Compound; Space group; Case; Functional; Result
tetragonal ordered KCd₀.₅Hg₀.₅Cl₃; P4/mmm; -; PBEsol; "lattice constant a 5.191 Å; lattice constant c 10.42 Å; density 3.571 g/cm³; mean distance to the nearest neighbour 2.794 Å; shortest distance from Hg to its first shell of neighbours 2.595 Å; longest distance from Hg to its first shell of neighbours 2.646 Å"
monoclinic Al₄In₂NP₅; Cm; under uniaxial strain of +1.5% in the [100] direction; r²SCAN; "lattice constant a 20.39 Å; lattice constant b 3.808 Å; lattice constant c 6.669 Å; density 3.451 g/cm³; mean distance to the nearest neighbour 2.257 Å; shortest distance from In to its first shell of neighbours 2.245 Å"